Calculated properties

Task: estimate the HSE06 result for the orthorhombic CaMg5Ag2 (010) surface (space group Immm) (8.7 Å thick layer).
Answer: calculated VBM–CBM gap 0.00 eV

Q: What does PBEsol give for MgIn6Sn2 (space group P-3m1)?
A: The calculated VBM–CBM gap is 0.00 eV.